First-principles data

Fr3PaTe8 (I-42m) was studied in r2SCAN+rVV10, where its barycentre of the filled part of the Te 5p band referenced to the valence band edge Ev equals -2.15 eV.

AsMnPd₂ (Fm-3m) was studied in DFT-r2SCAN, where its Mn local moment equals 4.18 μB, its Pd local moment equals 0.07 μB and its As local moment equals -0.06 μB.

MnPdRhS4 (Imma) was studied in DFT-r2SCAN, where its fractional change in magnetic moment per fractional change in volume equals 1.61 and its B equals 103 GPa.

Fr₂H₆MnNa (P-3m1) was studied in r2SCAN shifted to the HSE06 gap, where its static refractive index n(0) equals 1.73, its electronic part of the relative permittivity (εel) equals 2.99, its index of refraction at 589 nm equals 1.78, its long-wavelength Δn equals 0.020, its optical anisotropy Δn (589 nm) equals 0.030 and its direct absorption onset at α = 1 μm⁻¹ equals 2.56 eV.

Pt₆RuZn (P4/mmm) was studied in DFT-r2SCAN, where its Ru local moment equals 2.06 μB.

Within DFT-r2SCAN, Rb2UPuO6 (Fm-3m) is found to have an E_form of -3.01 eV atom⁻¹.

InSc₆Zn₅ (Immm) was studied in DFT-r2SCAN, where its absorption cross section per particle volume (C_abs/V) for a small sphere immersed in water, 400 to 700 nm equals 17 μm²/μm³ and its absorption cross section per particle volume (C_abs/V) for a small sphere immersed in water, 700 to 1350 nm equals 5.0 μm²/μm³.

Ir₂NiSc₃Sn₃ (P-62m) was studied in DFT-r2SCAN, where its color coordinate L* equals 74, its CIELAB a* equals 3, its b* value equals 0.00 and its C* value in CIELAB color space equals 3.

La2Pd9Sn4 (P-3m1) was studied in DFT-r2SCAN, where its E_form equals -0.65 eV atom⁻¹.

AcCs₃Sm₂Te₆ (C2/m) was studied in r2SCAN+rVV10, where its energy offset between the first and second valence bands equals 0.00 eV.

Nb3W2B6 (Cmmm) was studied in DFT-r2SCAN, where its ħω_p equals 5.40 eV, its vF,rms equals 5.82 ×10⁵ m/s, its ρλ equals 10.6 ×10⁻¹⁶ Ω m², its smallest principal plasma frequency equals 4.56 eV, its maximum Drude plasma frequency equals 5.89 eV and its figure of merit ρλ along the optimal transport axis equals 8.68 ×10⁻¹⁶ Ω m².

Within DFT-r2SCAN, Ca₃Ir₂Si₄ (C2/m) is found to have an absorption cross section per particle volume (C_abs/V) for a small sphere immersed in water, 400 to 700 nm of 16 μm²/μm³ and an absorption cross section per particle volume (C_abs/V) for a small sphere immersed in water, 700 to 1350 nm of 7.4 μm²/μm³.